{"compound": "α-GaN", "system": "uniaxial strain ε = -3% along [0001]", "method": "Stillinger-Weber (force field)", "strain energy [meV/atom]": 9.912, "σ (uniaxial, tension positive) [GPa]": -9.091}